Simulation summary

We ran WC on a two-dimensional structure of Bi2PbTe4 and found that its theoretical energy band gap is 0.97 eV. When SnZrMg4O8 (F-43m) is calculated with rigid-ion Morse (force field), the GH is 33.04 GPa, the polycrystalline Young's modulus (Hill) is 92.25 GPa, the elastic tensor component C11 is 155.9 GPa, the elastic tensor component C12 is 143.7 GPa, the elastic tensor component C44 is 83.21 GPa and the νH is 0.396. We ran r²SCAN on GeSiO4 (Cmmm) and found that its average volume per atom is 8.5 Å³/atom. When Zn4S2SeTe (P3m1) is calculated with GGA-PBEsol, the hole effective mass (harmonic mean over directions) is 0.256 m0. We ran GGA-PBEsol on FeRuTi2O6 (R3) and found that its crystallographic density Dx is 6.051 g cm⁻³, its average nearest-neighbor distance is 1.934 Å, its cell length a is 4.781 Å, its c is 14.50 Å and its average nearest-neighbor distance at the 6-coordinate Ti site is 1.994 Å. When In2SeS (P-6m2) (biaxial ε∥ = +1%, (0001) plane) is calculated with vdW-DF-C09 (remark: doubtful: the gap is so narrow that the bands may be inverted), the hole effective mass (harmonic mean over directions) is 0.094 m0. When Ni4Si3Ge (Pm) (biaxial ε∥ = -1.2%, (010) plane) is calculated with GGA-PBE, the average volume per atom is 12.6 Å³/atom. When Be4ReGa (F-43m) (+2% uniaxial strain along [111]) is calculated with GGA-PBEsol (remark: doubtful), the E_strain is 0.358 meV per atom. When Al3As2Sb (P3m1) (+1% biaxial strain in the (10-10) plane) is calculated with GW (G0W0@PBE), the theoretical minimum vertical band gap is 1.394 eV. When TiZr2SiO8 (Cmmm) (-1% uniaxial deformation along [100]) is calculated with r²SCAN (remark: doubtful), the CBM effective mass is 1.81 m0. We ran GGA-PBE on a two-dimensional structure of SnMg2Br6 (in-plane strain: -0.8%, biaxial) and found that its theoretical energy band gap is 2.88 eV. When GaGeSbSe4 (I-4m2) (P = 6 GPa) is calculated with PW91, the density of states within about 0.2 eV of the Fermi energy is 0.267 states/eV per atom.